Calculated properties

bare (101) surface of anatase TiO2, N atom (in C6H18HfN3; bonded to 2 C and Hf, and to Ti of the surface; one of 2 alike) of the adsorbed product of the step Hf(NMe2)4 → Hf(NMe2)3* + NMe2*, adsorbed at an areal density of 0.86/nm²; r2SCAN on r2SCAN+rVV10 geometries (remark: the product may have lower forms); net Bader charge of the nitrogen atom in the ground state: -1.28 e; Bader charge of N with the core hole (hole charge included): -1.21 e; adsorbate Bader electron gain in the core-hole state (overstates charge transfer): 0.29
w-AlN, O_i, charge -2, atom: N with 4 Al at 1.82 to 1.96 Å, 2.4 Å from the defect; r2SCAN; net Bader charge on N in the ground state: -2.38 e; Bader charge difference Δq of N (defective minus pristine crystal): 0.02 e